First-principles data

formula; system; method; remark; result
amorphous Ga-Zn-O with Ga:Zn = 2:1; "O atom (neighbours Ga at 1.97 Å (which has 4 O), Zn at 1.97 Å (4 O), Zn at 2.10 Å (4 O), Zn at 2.11 Å (4 O); 3.89 Å from the defect) at an O vacancy (charge 0; the missing O was bonded to 3 Ga; nearest metals Ga at 1.6 Å, Ga at 1.7 Å, Zn at 3.4 Å, Zn at 3.4 Å and Ga at 3.5 Å), convolved with a 1 eV broadening function, energies calibrated on the observed peak of ZnO"; LAK with a full core hole on r2SCAN geometries; "such values missed their lab check; a learned potential made the glass; includes a lasting rearrangement of the glass"; "O K-edge onset energy (σ = 0.25 Mb) 532.37 eV; centre of gravity of the oxygen K-edge X-ray absorption spectrum over 528–548 eV 538.34 eV; E_peak (O K-edge XAS, peak 1 of 3) 534.0 eV; absorption peak position E_peak at the O K edge (peak 2 of 3) 540.0 eV; energy position of peak 3 of 3 in the O K-edge absorption spectrum 545.5 eV"
amorphous In-Zn oxide (In:Zn = 1:1); O atom (neighbours Zn at 1.90 Å (which has 4 O), Zn at 1.98 Å (4 O), Zn at 2.00 Å (4 O), In at 2.13 Å (5 O)), defect-free, quenched sample 7, 1 eV broadening, energy scale calibrated to ZnO's measured peak; LAK with a full core hole on r2SCAN geometries; "such values missed their lab check; a learned potential made the glass"; "O K-edge onset energy (σ = 0.25 Mb) 532.27 eV; centre of gravity of the oxygen K-edge X-ray absorption spectrum over 528–548 eV 538.66 eV; E_peak (O K-edge XAS, peak 1 of 3) 535.1 eV; absorption peak position E_peak at the O K edge (peak 2 of 3) 537.8 eV; energy position of peak 3 of 3 in the O K-edge absorption spectrum 542.4 eV"
amorphous In-Ga-Zn oxide (In:Ga:Zn = 2:3:1); O atom (neighbours Ga at 1.82 Å (which has 4 O), Ga at 1.85 Å (5 O), In at 2.22 Å (6 O)), defect-free, quenched sample 3, 1 eV broadening, energy scale calibrated to ZnO's measured peak; r2SCAN with half a core hole; "such values missed their lab check; a learned potential made the glass"; "O K-edge onset energy (σ = 0.25 Mb) 532.52 eV; centre of gravity of the oxygen K-edge X-ray absorption spectrum over 528–548 eV 539.12 eV; photon energy hν of the single maximum in the O K-edge photoabsorption cross-section 537.1 eV"
amorphous Ga-Zn oxide (Ga:Zn = 5:1); "O atom (neighbours Ga at 1.84 Å (which has 4 O), Ga at 1.89 Å (4 O), Ga at 1.92 Å (4 O); 2.33 Å from the defect) at an O vacancy (charge +2; the missing O was bonded to 3 Ga; nearest metals Ga at 1.9 Å, Ga at 2.2 Å, Ga at 2.3 Å, Ga at 3.0 Å and Ga at 3.5 Å), 1 eV broadening, energy scale calibrated to ZnO's measured peak"; LAK with a full core hole on r2SCAN geometries; "such values missed their lab check; a learned potential made the glass"; "O K-edge onset energy (σ = 0.25 Mb) 533.00 eV; centre of gravity of the oxygen K-edge X-ray absorption spectrum over 528–548 eV 538.81 eV; E_peak (O K-edge XAS, peak 1 of 2) 534.4 eV; absorption peak position E_peak at the O K edge (peak 2 of 2) 537.5 eV"
amorphous indium gallium zinc oxide with an atomic ratio of In:Ga:Zn = 2:1:3; O atom (neighbours Zn at 1.95 Å (which has 4 O), Zn at 1.98 Å (4 O), Zn at 1.98 Å (4 O), Zn at 2.04 Å (4 O)), pristine, quenched model 4, 1 eV broadening, energies calibrated against the measured ZnO peak; r2SCAN with half a core hole; "such values missed their lab check; a learned potential made the glass"; "O K-edge onset energy (σ = 0.25 Mb) 531.73 eV; centre of gravity of the oxygen K-edge X-ray absorption spectrum over 528–548 eV 538.90 eV; E_peak (O K-edge XAS, peak 1 of 3) 533.6 eV; absorption peak position E_peak at the O K edge (peak 2 of 3) 537.5 eV; energy position of peak 3 of 3 in the O K-edge absorption spectrum 543.5 eV"
amorphous indium gallium zinc oxide with an atomic ratio of In:Ga:Zn = 2:1:1; "O atom (neighbours Ga at 1.82 Å (which has 4 O), In at 2.25 Å (6 O), In at 2.31 Å (6 O), In at 2.39 Å (6 O); 2.19 Å from the defect) at an O vacancy (charge +2; the missing O was bonded to 2 In and 1 Ga; nearest metals In at 2.0 Å, In at 2.3 Å, Ga at 2.5 Å, In at 3.1 Å and In at 3.4 Å), convolved with a 1 eV broadening function, energies calibrated on the observed peak of ZnO"; r2SCAN with a full core hole; "such values missed their lab check; a learned potential made the glass; includes a lasting rearrangement of the glass"; "O K-edge onset energy (σ = 0.25 Mb) 531.94 eV; centre of gravity of the oxygen K-edge X-ray absorption spectrum over 528–548 eV 538.08 eV; E_peak (O K-edge XAS, peak 1 of 2) 533.6 eV; absorption peak position E_peak at the O K edge (peak 2 of 2) 538.4 eV"
amorphous indium gallium zinc oxide with an atomic ratio of In:Ga:Zn = 3:2:1; O atom (neighbours Ga at 1.94 Å (which has 5 O), Zn at 1.94 Å (4 O), In at 2.03 Å (5 O)), pristine, quenched model 3, 1 eV broadening, energies calibrated against the measured ZnO peak; LAK with a full core hole on r2SCAN geometries; "such values missed their lab check; a learned potential made the glass"; "O K-edge onset energy (σ = 0.25 Mb) 531.44 eV; centre of gravity of the oxygen K-edge X-ray absorption spectrum over 528–548 eV 538.77 eV; E_peak (O K-edge XAS, peak 1 of 2) 534.2 eV; absorption peak position E_peak at the O K edge (peak 2 of 2) 536.6 eV"
amorphous In-Ga-O with In:Ga = 1:1; O atom (neighbours Ga at 1.91 Å (which has 5 O), In at 2.09 Å (6 O), In at 2.11 Å (5 O)), pristine, quenched model 5, 1 eV broadening, energies calibrated against the measured ZnO peak; r2SCAN with half a core hole; "such values missed their lab check; a learned potential made the glass"; "O K-edge onset energy (σ = 0.25 Mb) 531.56 eV; centre of gravity of the oxygen K-edge X-ray absorption spectrum over 528–548 eV 538.88 eV; E_peak (O K-edge XAS, peak 1 of 2) 533.2 eV; absorption peak position E_peak at the O K edge (peak 2 of 2) 540.5 eV"
amorphous In-Ga-Zn oxide (In:Ga:Zn = 1:1:2); mean spectrum of 8 random O atoms, defect-free, quenched sample 8, 1 eV broadening, energy scale calibrated to ZnO's measured peak; r2SCAN with half a core hole; "such values missed their lab check; a learned potential made the glass"; "O K-edge onset energy (σ = 0.25 Mb) 531.50 eV; centre of gravity of the oxygen K-edge X-ray absorption spectrum over 528–548 eV 538.63 eV; E_peak (O K-edge XAS, peak 1 of 2) 535.2 eV; absorption peak position E_peak at the O K edge (peak 2 of 2) 537.9 eV"
amorphous In-Zn-O with In:Zn = 1:5; "O atom (of a hydroxyl; neighbours Zn at 1.94 Å (which has 4 O), Zn at 1.97 Å (4 O), Zn at 2.40 Å (4 O); H at 1.014 Å; 1.01 Å from the defect) at interstitial H (charge +1; as a hydroxyl; nearest metals Zn at 2.3 Å, Zn at 2.4 Å, Zn at 2.5 Å, Zn at 2.6 Å and Zn at 3.1 Å), convolved with a 1 eV broadening function, energies calibrated on the observed peak of ZnO"; LAK with a full core hole on r2SCAN geometries; "such values missed their lab check; a learned potential made the glass"; "O K-edge onset energy (σ = 0.25 Mb) 533.19 eV; centre of gravity of the oxygen K-edge X-ray absorption spectrum over 528–548 eV 539.49 eV; E_peak (O K-edge XAS, peak 1 of 2) 536.4 eV; absorption peak position E_peak at the O K edge (peak 2 of 2) 539.7 eV"
amorphous In-Ga-Zn oxide (In:Ga:Zn = 10:1:1); O atom (neighbours Zn at 1.94 Å (which has 5 O), In at 2.17 Å (6 O), In at 2.18 Å (6 O), In at 2.38 Å (6 O)), defect-free, quenched sample 5, 1 eV broadening, energy scale calibrated to ZnO's measured peak; r2SCAN with a full core hole; "such values missed their lab check; a learned potential made the glass"; "O K-edge onset energy (σ = 0.25 Mb) 531.63 eV; centre of gravity of the oxygen K-edge X-ray absorption spectrum over 528–548 eV 538.10 eV; E_peak (O K-edge XAS, peak 1 of 3) 533.3 eV; absorption peak position E_peak at the O K edge (peak 2 of 3) 535.9 eV; energy position of peak 3 of 3 in the O K-edge absorption spectrum 538.5 eV"
amorphous In₂O₃; "O atom (neighbours In at 2.15 Å (which has 5 O), In at 2.16 Å (6 O), In at 2.18 Å (6 O), In at 2.42 Å (5 O); 2.75 Å from the defect) at an O vacancy (charge 0; the missing O was bonded to 4 In; nearest metals In at 1.8 Å, In at 1.9 Å, In at 2.2 Å, In at 2.9 Å and In at 3.5 Å), convolved with a 1 eV broadening function, energies calibrated on the observed peak of ZnO"; r2SCAN with half a core hole; "such values missed their lab check; a learned potential made the glass; it may ionize in a larger cell"; "O K-edge onset energy (σ = 0.25 Mb) 531.01 eV; centre of gravity of the oxygen K-edge X-ray absorption spectrum over 528–548 eV 538.18 eV; E_peak (O K-edge XAS, peak 1 of 2) 533.2 eV; absorption peak position E_peak at the O K edge (peak 2 of 2) 538.8 eV"
InGaZnO₄ (amorphous, quench rate = 3 K/ps); "O atom (neighbours Ga at 1.84 Å (which has 4 O), In at 2.16 Å (4 O), In at 2.19 Å (6 O), In at 2.44 Å (6 O); 2.66 Å from the defect) at an O vacancy (charge +2; the missing O was bonded to 2 In, 1 Ga and 1 Zn; nearest metals Zn at 2.3 Å, Ga at 2.3 Å, In at 2.4 Å, In at 2.4 Å and Zn at 3.7 Å), convolved with a 1 eV broadening function, energies calibrated on the observed peak of ZnO"; r2SCAN with half a core hole; "such values missed their lab check; a learned potential made the glass"; "O K-edge onset energy (σ = 0.25 Mb) 532.03 eV; centre of gravity of the oxygen K-edge X-ray absorption spectrum over 528–548 eV 538.82 eV; E_peak (O K-edge XAS, peak 1 of 3) 534.2 eV; absorption peak position E_peak at the O K edge (peak 2 of 3) 537.4 eV; energy position of peak 3 of 3 in the O K-edge absorption spectrum 544.8 eV"
amorphous In-Zn-O with In:Zn = 1:2; mean spectrum of 8 random O atoms, pristine, quenched model 5, 1 eV broadening, energies calibrated against the measured ZnO peak; LAK with a full core hole on r2SCAN geometries; "such values missed their lab check; a learned potential made the glass"; "O K-edge onset energy (σ = 0.25 Mb) 531.49 eV; centre of gravity of the oxygen K-edge X-ray absorption spectrum over 528–548 eV 538.36 eV; E_peak (O K-edge XAS, peak 1 of 2) 533.8 eV; absorption peak position E_peak at the O K edge (peak 2 of 2) 537.9 eV"
amorphous In-Ga-O with In:Ga = 1:2; O atom (neighbours Ga at 1.89 Å (which has 5 O), Ga at 1.91 Å (5 O), In at 2.20 Å (6 O)), pristine, quenched model 3, 1 eV broadening, energies calibrated against the measured ZnO peak; LAK with a full core hole on r2SCAN geometries; "such values missed their lab check; a learned potential made the glass"; "O K-edge onset energy (σ = 0.25 Mb) 532.27 eV; centre of gravity of the oxygen K-edge X-ray absorption spectrum over 528–548 eV 538.82 eV; E_peak (O K-edge XAS, peak 1 of 4) 533.9 eV; absorption peak position E_peak at the O K edge (peak 2 of 4) 537.2 eV; energy position of peak 3 of 4 in the O K-edge absorption spectrum 539.7 eV; 4th peak energy in O K-XANES (of 4 peaks) 546.5 eV"
amorphous Ga-Zn-O with Ga:Zn = 1:5; "O atom (neighbours Ga at 1.84 Å (which has 4 O), Zn at 1.87 Å (3 O), Zn at 1.94 Å (4 O); 2.41 Å from the defect) at an O vacancy (charge +2; the missing O was bonded to 1 Ga and 3 Zn; nearest metals Zn at 2.1 Å, Zn at 2.2 Å, Zn at 2.3 Å, Ga at 2.4 Å and Zn at 3.5 Å), convolved with a 1 eV broadening function, energies calibrated on the observed peak of ZnO"; r2SCAN with a full core hole; "such values missed their lab check; a learned potential made the glass; includes a lasting rearrangement of the glass"; "O K-edge onset energy (σ = 0.25 Mb) 532.05 eV; centre of gravity of the oxygen K-edge X-ray absorption spectrum over 528–548 eV 538.62 eV; E_peak (O K-edge XAS, peak 1 of 3) 533.4 eV; absorption peak position E_peak at the O K edge (peak 2 of 3) 535.4 eV; energy position of peak 3 of 3 in the O K-edge absorption spectrum 545.9 eV"
amorphous In-Zn-O with In:Zn = 2:1; "O atom (neighbours In at 2.12 Å (which has 5 O), In at 2.13 Å (5 O), In at 2.42 Å (5 O), In at 2.49 Å (6 O); 2.44 Å from the defect) at an O vacancy (charge +2; the missing O was bonded to 4 In; nearest metals In at 2.4 Å, In at 2.4 Å, In at 2.7 Å, In at 2.9 Å and Zn at 3.6 Å), convolved with a 1 eV broadening function, energies calibrated on the observed peak of ZnO"; r2SCAN with a full core hole; "such values missed their lab check; a learned potential made the glass"; "O K-edge onset energy (σ = 0.25 Mb) 530.85 eV; centre of gravity of the oxygen K-edge X-ray absorption spectrum over 528–548 eV 537.92 eV; E_peak (O K-edge XAS, peak 1 of 3) 532.3 eV; absorption peak position E_peak at the O K edge (peak 2 of 3) 537.5 eV; energy position of peak 3 of 3 in the O K-edge absorption spectrum 544.6 eV"
amorphous Ga-Zn oxide (Ga:Zn = 1:2); "O atom (of a hydroxyl; neighbours Zn at 1.96 Å (which has 4 O), Zn at 2.02 Å (4 O), Zn at 2.27 Å (4 O); H at 0.990 Å; 0.99 Å from the defect) at interstitial H (charge +1; as a hydroxyl; nearest metals Zn at 2.3 Å, Zn at 2.5 Å, Ga at 2.6 Å, Zn at 2.8 Å and Ga at 2.9 Å), 1 eV broadening, energy scale calibrated to ZnO's measured peak"; r2SCAN with half a core hole; "such values missed their lab check; a learned potential made the glass; includes a lasting rearrangement of the glass"; "O K-edge onset energy (σ = 0.25 Mb) 533.57 eV; centre of gravity of the oxygen K-edge X-ray absorption spectrum over 528–548 eV 540.18 eV; photon energy hν of the single maximum in the O K-edge photoabsorption cross-section 540.5 eV"
amorphous In-Ga-O with In:Ga = 1:5; "O atom (neighbours Ga at 1.87 Å (which has 4 O), Ga at 1.90 Å (4 O), Ga at 2.03 Å (4 O); 2.38 Å from the defect) at an O vacancy (charge 0; the missing O was bonded to 1 In and 2 Ga; nearest metals Ga at 1.4 Å, In at 1.7 Å, Ga at 2.6 Å, Ga at 3.5 Å and Ga at 3.5 Å), convolved with a 1 eV broadening function, energies calibrated on the observed peak of ZnO"; LAK with a full core hole on r2SCAN geometries; "such values missed their lab check; a learned potential made the glass; includes a lasting rearrangement of the glass"; "O K-edge onset energy (σ = 0.25 Mb) 531.56 eV; centre of gravity of the oxygen K-edge X-ray absorption spectrum over 528–548 eV 538.41 eV; E_peak (O K-edge XAS, peak 1 of 4) 533.6 eV; absorption peak position E_peak at the O K edge (peak 2 of 4) 535.8 eV; energy position of peak 3 of 4 in the O K-edge absorption spectrum 538.3 eV; 4th peak energy in O K-XANES (of 4 peaks) 544.6 eV"
amorphous In-Zn-O with In:Zn = 5:1; "O atom (neighbours In at 2.09 Å (which has 4 O), In at 2.13 Å (4 O), In at 2.26 Å (6 O), In at 2.34 Å (6 O); 2.61 Å from the defect) at an O vacancy (charge +2; the missing O was bonded to 3 In and 1 Zn; nearest metals Zn at 2.5 Å, In at 2.6 Å, In at 2.7 Å, In at 2.7 Å and In at 3.0 Å), convolved with a 1 eV broadening function, energies calibrated on the observed peak of ZnO"; r2SCAN with half a core hole; "such values missed their lab check; a learned potential made the glass"; "O K-edge onset energy (σ = 0.25 Mb) 531.07 eV; centre of gravity of the oxygen K-edge X-ray absorption spectrum over 528–548 eV 538.22 eV; E_peak (O K-edge XAS, peak 1 of 2) 533.0 eV; absorption peak position E_peak at the O K edge (peak 2 of 2) 538.8 eV"
amorphous Ga-Zn-O with Ga:Zn = 1:1; O atom (neighbours Ga at 1.81 Å (which has 4 O), Zn at 1.90 Å (4 O), Zn at 1.98 Å (4 O)), pristine, quenched model 5, 1 eV broadening, energies calibrated against the measured ZnO peak; LAK with a full core hole on r2SCAN geometries; "such values missed their lab check; a learned potential made the glass"; "O K-edge onset energy (σ = 0.25 Mb) 532.23 eV; centre of gravity of the oxygen K-edge X-ray absorption spectrum over 528–548 eV 538.46 eV; photon energy hν of the single maximum in the O K-edge photoabsorption cross-section 536.4 eV"
amorphous In-Ga-Zn oxide (In:Ga:Zn = 4:2:3); O atom (of those within 4 Å) whose 1s level changes most at an O vacancy (charge 0); LAK with a full core hole on r2SCAN geometries; "such values missed their lab check; a learned potential made the glass; some sites may ionize in a larger cell; some sites include a lasting rearrangement of the glass"; "⟨E_onset⟩ of the O K edge (mean of 4 sites coordinated to 1 In + 1 Ga + 1 Zn, σ_abs = 0.25 Mb, broadening 1 eV, aligned to exp. ZnO peak) 531.54 eV; spectral center of mass of the oxygen K-edge XAS within 528–548 eV, after 1 eV broadening and alignment to the measured ZnO peak, mean over 23 sites 538.47 eV; lowest O K-edge XAS centroid among 23 sites (528–548 eV window, 1 eV broadening, aligned to the experimental peak of ZnO) 537.99 eV; O K-edge XANES centroid energy (max. of 23 sites, range 528–548 eV, broadening 1 eV, calibrated to the expt. ZnO peak) 538.97 eV; dispersion (1 s.d.) of oxygen K-edge X-ray absorption centroids across 23 sites 0.25 eV; centroid of the O K-edge X-ray absorption spectrum between 528 and 548 eV, broadened by 1 eV, aligned to the experimental peak of ZnO and averaged over the 3 sites where O is coordinated by 2 In, 1 Ga and 1 Zn 538.56 eV"
amorphous In-Ga-Zn oxide (In:Ga:Zn = 1:2:1); "O atom (neighbours Ga at 1.81 Å (which has 4 O), Zn at 1.87 Å (3 O), In at 2.08 Å (5 O); 2.71 Å from the defect) at an O vacancy (charge 0; the missing O was bonded to 1 In, 1 Ga and 1 Zn; nearest metals Ga at 1.7 Å, In at 1.8 Å, Zn at 1.9 Å, Ga at 3.7 Å and In at 4.0 Å), 1 eV broadening, energy scale calibrated to ZnO's measured peak"; LAK with a full core hole on r2SCAN geometries; "such values missed their lab check; a learned potential made the glass"; "O K-edge onset energy (σ = 0.25 Mb) 531.99 eV; centre of gravity of the oxygen K-edge X-ray absorption spectrum over 528–548 eV 538.80 eV; E_peak (O K-edge XAS, peak 1 of 4) 533.4 eV; absorption peak position E_peak at the O K edge (peak 2 of 4) 536.3 eV; energy position of peak 3 of 4 in the O K-edge absorption spectrum 539.0 eV; 4th peak energy in O K-XANES (of 4 peaks) 543.9 eV"
amorphous indium gallium zinc oxide with an atomic ratio of In:Ga:Zn = 1:3:2; mean spectrum of 8 random O atoms, pristine, quenched model 6, 1 eV broadening, energies calibrated against the measured ZnO peak; LAK with a full core hole on r2SCAN geometries; "such values missed their lab check; a learned potential made the glass"; "O K-edge onset energy (σ = 0.25 Mb) 532.34 eV; centre of gravity of the oxygen K-edge X-ray absorption spectrum over 528–548 eV 538.72 eV; E_peak (O K-edge XAS, peak 1 of 2) 534.7 eV; absorption peak position E_peak at the O K edge (peak 2 of 2) 545.8 eV"